Simulation summary

Formula; Symmetry; Case; Functional; Remark; E_surf [J m⁻²]
LiLa2Ir; Fm-3m; (111) facet; PBE; perhaps lowered by a distortion; 0.5
AcSBr; P63mc; (10-10) facet; r²SCAN+rVV10; perhaps lowered by a distortion; 0.4
bismuth iodide; Cmcm; (001) facet; optB86b-vdW; -; 0.1
SrPdH; Cmcm; (150) facet; r2SCAN; -; 0.6
SrCaPd2; Fm-3m; (110) surface; r2SCAN; -; 0.7
YPt2Pb; P63/mmc; (10-11) facet; r²SCAN+rVV10; -; 1.4
LaB2N3; P63/mcm; (0001) facet, alternative termination; r²SCAN+rVV10; may be polar; 2.6
WBe12; I4/mmm; (210) facet; r2SCAN; -; 2.6
ZrAs; Fm-3m; (100) surface; PBE; -; 0.6
ScAu2Ga; Fm-3m; (100) facet; r²SCAN+rVV10; -; 1.6
Zn2NI; Pnma; (011) surface; r²SCAN+rVV10; -; 0.6
RaAuAs; Cmcm; (100) facet; r²SCAN+rVV10; -; 0.5